DFT results

Within r2SCAN meta-GGA, chromium silicide (Cr$_5$Si$_3$) (I4/mcm) is found to have a maximum local magnetic moment of 2.34 μB, a magnetization of 0.00 T, a Fermi-level spin polarization magnitude of 0.00 % and an energy of the lowest non-ferromagnetic order relative to the ferromagnetic state of -91 meV per magnetic atom. CoSeI (Pmmn) was studied in r2SCAN+rVV10 (remark: the magnetic order is undecided), where its maximum local magnetic moment equals 0.22 μB, its magnetization equals 0.01 T and its energy of the lowest non-ferromagnetic order relative to the ferromagnetic state equals 1 meV per magnetic atom.